Calculated properties

crystal  space group  functional  mean Ga–neighbor distance (5 nearest neighbors) [Å]
WGaS4  C2/m  DFT-r2SCAN  2.376